thermal atomic layer deposition of Ni on Ni(111) from Ni(CH2CHCH2)2 and H2O, with Ni(CH2CHCH2)2 dosed first, doses: 10 Pa for 2 s then 100 Pa for 10 s, with 5 s purges
functional: a mean-field microkinetic model on rev-vdW-DF2 (worse than guessing on published processes)
remark: this model missed its lab check; may miss an oxide, with no Hubbard U; the model has no sink for the precursor's carbon, so any that stays limits growth; no growth of Ni, with solid C favoured; that may be false, as this functional puts deposition too far uphill
net areal density of Ni atoms added per cycle at 100 °C: 0.00 atoms/nm²

TaSi2 in P6222, Sc on Si's site, rich limits set by the pure elements or spontaneous vacancies, ignoring other compounds
functional: optB86b-vdW on r²SCAN geometries
remark: not checked against measurements
solution energy of Sc under Ta-rich conditions, relative to bulk Sc: 0.48 eV
solution energy of Sc under Si-rich conditions, relative to bulk Sc: 1.16 eV

W(CO)6 on free-standing monolayer MoS2 with 1/16 of the top-layer S atoms removed, coverage 0.72 per nm², reacted: split into WC5O5 (unbound) and CO (on Mo), 1 W-C bond opened and 1 W-O bond formed
functional: RPBE-D3//r²SCAN+rVV10
remark: not checked against measurements; other products may be lower
E_ads for reactive adsorption from the gas phase (negative if exothermic): -0.63 eV

amorphous InGaZnO4 with 6.9 OH per nm², band of the rock of SiH3 bonded to O (mixed with the skeletal bend at SiH3 bonded to O; 2 modes per cell) at the reacting site before the step O-SiH3* + H2O → O-SiH2(OH)* + H2 (earlier: SiH3(NiPr2) binds at O-H and loses NiPr2 as HNiPr2), 1.2 nm² cell
functional: r²SCAN+rVV10
remark: one small patch, and a learned potential made the glass
fraction of the band's vibrational character from the assigned motion: 75 %

Zr segregated to the coincidence interface between Mo(110) and Si-terminated 3C-SiC(111), interfacial solute density of one atom per 0.84 nm², 6:5 surface cells in coincidence at 19.5°, SiC side strained by 2.3% and 0.2%
functional: PBEsol
remark: the same calculation in r2SCAN missed its lab check; an idealized interface, with no sites tried inside the SiC; includes a transfer of charge that parted faces wouldn't have
Rice-Wang embrittlement energy per solute atom, signed negative for embrittlers and positive for cohesion enhancers, solute ending up on the SiC fracture surface: 0.62 eV

the gas-phase ligand exchange InF3 + SiH2Cl2 → InHF2 + SiHCl2F
functional: ωB97X-D3(BJ)
entropy change from separated reactants to the transition state on the singlet potential energy surface at 298 K and 1 bar: -161.7 J/(mol K)
ΔE_ZPE (singlet TS minus separated reactants): 3.5 kJ/mol

In-Ga-Zn oxide (amorphous, 1:3:6 metal atomic ratio), O atom (bonded to 4 Zn; 2.49 Å from the defect) at an O vacancy with one H 2.5 Å away (charge -1; as H on metal; the missing O was bonded to 1 Ga and 2 Zn; the metals nearest to the vacant site are Zn at 1.3 Å, Ga at 1.7 Å, Ga at 2.8 Å, Zn at 2.9 Å and Zn at 3.4 Å)
functional: r2SCAN
remark: such values missed their lab check; a learned potential made the glass; metals trap two of the electrons, and in HSE06 such forms are almost never as stable as charge +1
C_Q(¹⁷O): 2.21 MHz
EFG asymmetry parameter η: 0.64

reaction Al(CH3CH(CH2)CH3)3* → Al(CH3CH(CH2)CH3)2* + CH3CH(CH2)CH3* on Al/Sc-terminated Al3Sc(111) precovered with 10.3 Sc per nm², periodic surface cell of 2.03 square nanometres
functional: harmonic transition-state theory on RPBE//rev-vdW-DF2
remark: the surface itself rearranges; no saddle was found on the path; may be too fast, as any rise to the separated fragments isn't counted
log10 k_fwd (s⁻¹) at 200 °C: 12.5
log10 k_fwd (s⁻¹) at 300 °C: 12.9
log10 k_fwd (s⁻¹) at 400 °C: 13.1
common logarithm of the reaction probability per molecule striking the surface from the gas at 300 °C: 0.0